r2SCAN+rVV10//rev-vdW-DF2 gives the decomposition of surface-bound SiH$_4$ to surface-bound SiH$_3$ and H on Mo(110) with 2.7 coadsorbed N(CH$_3$)$_2$ per nm² (periodic surface cell of 1.12 square nanometres) (remark: the same calculation in rev-vdW-DF2 missed its lab check on clean surfaces' barriers) a reverse activation barrier from the separately adsorbed products of 0.49 eV and an energy of the transition state relative to the gas-phase reactant of -2.86 eV. r2SCAN+rVV10//rev-vdW-DF2 predicts that the reaction C2* → 2 C* on Ru/Si-terminated CsCl-type RuSi(110) precovered with 12.3 Si per nm² (periodic surface cell of 0.97 square nanometres) (remark: the same calculation in rev-vdW-DF2 missed its lab check on clean surfaces' barriers; the saddle has no imaginary mode on a rigid slab) has a reverse activation barrier from the separately adsorbed products of 1.59 eV.